First-principles data

compound	space group	theory	result
NaAu(SO4)2	P21/c	r2SCAN	elastic stiffness C46 1.4 GPa
orthorhombic Y2Cu5Al5	Pmmm	r2SCAN	elastic stiffness C44 68.9 GPa; elastic stiffness C55 87.6 GPa; elastic stiffness C66 81.7 GPa
tetragonal SrHfPt	P4/nmm	r2SCAN	elastic stiffness C11 124 GPa; elastic stiffness C12 45.3 GPa; elastic stiffness C13 40.9 GPa; elastic stiffness C33 65.4 GPa; elastic stiffness C44 21.3 GPa; elastic stiffness C66 31.4 GPa
monoclinic K3SiSe3	C2/m	r²SCAN+rVV10	elastic stiffness C11 45.7 GPa; elastic stiffness C12 11.0 GPa; elastic stiffness C13 15.6 GPa; elastic stiffness C22 36.0 GPa; elastic stiffness C23 14.5 GPa; elastic stiffness C33 42.3 GPa
monoclinic BaMnGaF7	C2/c	r²SCAN+U	elastic stiffness C44 25.7 GPa; elastic stiffness C55 28.0 GPa; elastic stiffness C66 26.2 GPa; elastic stiffness C15 -6.9 GPa; elastic stiffness C25 -1.2 GPa; elastic stiffness C35 4.3 GPa
monoclinic Y4RuRh	C2/c	r2SCAN	elastic stiffness C46 1.1 GPa
monoclinic NH4NaLi2(SO4)2	C2	r2SCAN	elastic stiffness C44 18.5 GPa; elastic stiffness C55 16.5 GPa; elastic stiffness C66 21.2 GPa; elastic stiffness C15 2.2 GPa; elastic stiffness C25 -2.7 GPa; elastic stiffness C35 0.5 GPa
triclinic manganese(II) hexafluoroarsenate	P-1	r²SCAN+U+rVV10	elastic stiffness C45 4.2 GPa; elastic stiffness C46 1.1 GPa; elastic stiffness C56 -3.7 GPa